Calculated properties

TlGaAlP3 (space group Imm2), (010) surface, 4.0 Å film
functional: HSE06@PBE
theoretical minimum vertical band gap: 2.078 eV

wurtzite aluminium arsenide (space group P63mc), (11-20) facet, 10.0 Å thick film
functional: PBEsol
theoretical minimum vertical band gap: 1.668 eV
expt.: bulk AlAs (F-43m): smallest direct gap 3.13 eV (Γ point)